Calculated properties

| crystal | symmetry | theory | result |
|---|---|---|---|
| C8H12CoN2O4S | Pmc21 | r2SCAN+rVV10 | electron effective mass along b 16 m0; electron effective mass along c 40 m0 |
| cadmium palladium plutonium oxide (Cd2PdPuO6) | C2/m | DFT (r2SCAN) | electron effective mass along b 3.0 m0; electron effective mass along c 3.9 m0; effective electron mass along a* 22 m0 |
| thallium zinc plutonium sulfide (TlZnPuS3) | Cmcm | r2SCAN+rVV10 | electron effective mass along c 2.1 m0; electron m* (∥ a) 4.4 m0; electron effective mass along b 29 m0 |
| rubidium potassium calcium iodide (RbK2CaI5) | Immm | r2SCAN+rVV10 | electron m* (∥ a) 0.38 m0; electron effective mass along c 0.38 m0; electron effective mass along b 0.44 m0 |
| potassium iron selenide (KFeSe2) | C2/c | r2SCAN+rVV10 | electron effective mass at 3° from the c axis 2.2 m0; electron eff. mass (3° off the (100) normal) 8.4 m0; electron effective mass along b 9.2 m0 |
| lithium cobalt fluoride (Li2CoF4) | C2/m | r2SCAN+U | electron effective mass along b 17 m0 |
| NH4HS2O7 | P2_1/c | r2SCAN+rVV10 | me* at 6° from [10−1] 0.54 m0; electron effective mass along b 0.66 m0; me* at 3° from [101] 0.67 m0 |
| sodium indium iodide (NaInI4) | P2_1/c | r2SCAN+rVV10 | effective electron mass along a* 0.77 m0; electron effective mass along b 2.5 m0; electron effective mass along c 2.5 m0 |
| Ag4PbCl6 | Cm | r2SCAN+rVV10 | electron effective mass along b 0.32 m0; electron effective mass at 3° from the a axis 0.33 m0; electron effective mass at 3° from the normal to the ab plane 0.86 m0 |
| lanthanum gold oxide (LaAuO) | R-3m | DFT (r2SCAN) | in-plane (ab) electron effective mass 0.46 m0; electron effective mass along c 2.1 m0 |
| manganese scandium tantalum oxide (Mn2ScTaO6) | P2_1/c | r2SCAN+U | electron effective mass at 9° from the c axis 0.96 m0; electron eff. mass (9° off the (100) normal) 1.2 m0; electron effective mass along b 1.4 m0 |
| LiAg3F4 | Pmn21 | DFT (r2SCAN) | electron effective mass along b 0.55 m0; electron m* (∥ a) 0.73 m0; electron effective mass along c 0.82 m0 |
| lead magnesium mercury fluoride (PbMgHg2F8) | P2/m | DFT (r2SCAN) | electron m* (∥ a) 1.0 m0; electron effective mass along b 1.1 m0; me* (⊥ ab) 15 m0 |
| titanium tin oxide (TiSnO3) | I4/m | r2SCAN+rVV10 | in-plane (ab) electron effective mass 2.3 m0; electron effective mass along c 0.60 m0 |
| CaV2(P2O7)2 | P-1 | r2SCAN+U | me* at 10° from [11−1] 18 m0 |
| C18H30O24Zn3 | C2 | r2SCAN+rVV10 | electron effective mass along c 10 m0 |
| calcium titanium molybdenum oxide (Ca2TiMoO6) | P2_1/c | r2SCAN+U | me* (⊥ ab) 0.75 m0; electron effective mass along b 1.3 m0; electron m* (∥ a) 1.4 m0 |
| potassium osmium oxide (K5OsO6) | C2/m | DFT (r2SCAN) | electron effective mass at 6° from the a axis 3.7 m0; electron effective mass at 6° from the normal to the ab plane 12 m0; electron effective mass along b 24 m0 |
| Ti3O3N2 | Cmcm | DFT (r2SCAN) | electron m* (∥ a) 0.50 m0; electron effective mass along c 2.8 m0; electron effective mass along b 3.7 m0 |
| cobalt gold indium oxide (CoAu2InO6) | C2/c | r2SCAN+U | electron effective mass at 5° from the a axis 1.5 m0; electron effective mass at 5° from the normal to the ab plane 2.5 m0; electron effective mass along b 3.7 m0 |
| BaY2ZnS5 | I4/mcm | DFT (r2SCAN) | in-plane (ab) electron effective mass 0.41 m0; electron effective mass along c 1.4 m0 |
| barium manganese arsenide (Ba2MnAs2) | Ibam | r2SCAN+rVV10 | electron effective mass along c 0.24 m0; electron effective mass along b 0.81 m0; electron m* (∥ a) 0.86 m0 |
| manganese titanium oxide (MnTiO3) | R-3c | r2SCAN+U | in-plane (ab) electron effective mass 1.3 m0; electron effective mass along c 1.1 m0 |
| Mg14MnVO16 | Pmmm | r2SCAN+U | electron effective mass along c 0.37 m0; electron effective mass along b 0.37 m0; electron m* (∥ a) 0.38 m0 |
| CsRb3Cd2Pb2 intermetallic | Pm | DFT (r2SCAN) | electron effective mass along b 0.33 m0; me* at 5° from [10−1] 0.43 m0; me* at 7° from [101] 0.94 m0 |
| P4O9 | R-3c | r2SCAN+rVV10 | in-plane (ab) electron effective mass 4.3 m0; electron effective mass along c 4.2 m0 |
| CaB8O11(OH)4 | P2_1 | DFT (r2SCAN) | electron effective mass along b 0.58 m0; electron effective mass at 6° from the a axis 0.69 m0; electron effective mass at 6° from the normal to the ab plane 0.74 m0 |
| Pu2H2Br3Cl | P3m1 | r2SCAN+rVV10 | in-plane (ab) electron effective mass 15 m0 |
| C4N5S3 | P-1 | r2SCAN+rVV10 | electron effective mass at 5° from the a axis 2.9 m0; conduction-band effective mass at 9° to the b direction 6.5 m0; me* (⊥ ab) 38 m0 |
| C12H8Br2CoN4 | P-1 | r2SCAN+rVV10 | electron m* (∥ a) 27 m0 |
| lithium nitride (LiN3) | C2/m | DFT (r2SCAN) | electron effective mass at 4° from the c axis 0.59 m0; electron eff. mass (4° off the (100) normal) 2.9 m0; electron effective mass along b 6.3 m0 |
| uranium ruthenium hydride (URuH6) | R-3m | DFT (r2SCAN) | in-plane (ab) electron effective mass 3.8 m0; electron effective mass along c 3.8 m0 |